Simulation summary

Compound & Symmetry & System & Theory & Remark & Result \\
\hline
wurtzite AlN & P63mc & Li on Al's site next to Ti on Al's site, charge +1, spin 1, about C1 symmetry, nucleus: N with 3 Al at 1.89 to 1.92 Å and 1 Li at 2.16 Å, with the most spin & HSE06 & the ground state is unsure & a_iso(¹⁴N) 9.85 MHz; nitrogen-14 anisotropic hyperfine parameter (A∥ − a)/2 17.5 MHz; ¹⁴N NQCC 5.64 MHz; η 0.03; spin density integrated over the atom's Voronoi cell 0.752 electrons; atomic s spin population ρs (PAW sphere) 0.017 electrons \\
BN & F-43m & Mg on B's site next to Mg on B's site, charge 0, spin 1, about C2v symmetry, nucleus: N with 2 B at 1.46 to 1.47 Å and 2 Mg at 1.86 Å, with the most spin & r2SCAN on HSE06 geometries & probably depends on the cell's size; in a test radical the isotropic part was over 25% off the all-electron value & a_iso(¹⁴N) 13.2 MHz; nitrogen-14 anisotropic hyperfine parameter (A∥ − a)/2 12.0 MHz \\
wurtzite GaN & P63mc & Ge on Ga's site next to Mn on Ga's site, charge +1, spin 2, about C1 symmetry, nucleus: N with 1 Mn at 1.92 Å and 3 Ga at 1.97 Å, 1.92 Å from the atom with the most spin & HSE06 & - & a_iso(¹⁴N) -3.68 MHz; nitrogen-14 anisotropic hyperfine parameter (A∥ − a)/2 -1.82 MHz; ¹⁴N NQCC 1.01 MHz; η 0.05; spin density integrated over the atom's Voronoi cell -0.090 electrons; atomic s spin population ρs (PAW sphere) -0.007 electrons \\
beta-silicon nitride & - & Bi_Si, charge -2, spin 1/2, about Cs symmetry, nucleus: N with 3 Si at 1.74 to 1.75 Å, 3.3 Å from the atom with the most spin, mean of 2 alike & r2SCAN on HSE06 geometries & in a test radical the isotropic part was over 25% off the all-electron value & a_iso(¹⁴N) 4.58 MHz; nitrogen-14 anisotropic hyperfine parameter (A∥ − a)/2 0.81 MHz \\
Si2N2O & Cmc21 & F on O's site next to N on O's site, charge +1, spin 1/2, about Cs symmetry, nucleus: N with 3 Si at 1.72 to 1.73 Å, 2.76 Å from the atom with the most spin, mean of 2 alike & HSE06 & - & a_iso(¹⁴N) 2.06 MHz; nitrogen-14 anisotropic hyperfine parameter (A∥ − a)/2 1.94 MHz; ¹⁴N NQCC -2.07 MHz; η 0.08; spin density integrated over the atom's Voronoi cell 0.031 electrons; atomic s spin population ρs (PAW sphere) 0.001 electrons \\